* InAl3AsSb3 (space group Cm), at 3 GPa: PET-OMat-S (machine-learned potential) volume 28.2 Å³ per atom
* orthorhombic HfV2AlIn3 (space group Fmm2, No. 42): r2SCAN density 8.468 g/cm³, mean distance to the nearest neighbour 2.717 Å, lattice constant a 5.400 Å, lattice constant b 9.648 Å, lattice constant c 9.812 Å, mean distance from In to its 9 nearest neighbours 2.849 Å